{"compound": "Zr₅GaSn₂(101)", "space_group": "No. 140", "system": "12.2 Å thick", "method": "r2SCAN+SOC", "WF [eV]": 3.56}